Computed values

YNi2Ge2 in P4/nmm, #129 by r2SCAN => (ρλ)_max (worst transport axis) 19.0 ×10⁻¹⁶ Ω m²
Ta14NbSn in Cmmm, #65 by r2SCAN => volume per atom 18 Å^3/atom
Bi2Mo3O12 in C2/c, #15 by r2SCAN => mean Bi Bader volume 16.9 Å3, mean Mo Bader volume 9.9 Å3, mean O Bader volume 14.9 Å3
Tl2AtBr in R-3m, #166 by r2SCAN+rVV10 => absolute value of the nuclear quadrupole coupling constant of bromine 18.9 MHz, highest pure quadrupole resonance frequency of bromine 9.45 MHz
Ba9Bi3N2 in P-3m1, #164 by r2SCAN+rVV10 => DOS at EF with SOC 0.52 per eV per atom
CaCo2C2 in I4/mmm, #139 by r2SCAN => bare conduction-electron plasma energy Ep 3.93 eV, smallest principal Drude plasma energy ħω_p 3.65 eV, lowest volume plasmon energy Ep 8.17 eV, percentage of solar radiation absorbed by an opaque slab 52 %, daylight transmittance of a 10 nm film 27 %, spectral extent of optical hyperbolicity 0.00 eV
AgRh5S8 in F-43m, #216 by HSE06 => theoretical energy gap for one spin direction 1.01 eV
Pd8Al in I4/mmm, #139 by r2SCAN => electric field gradient Vzz at Al 0.02 ×10²¹ V/m²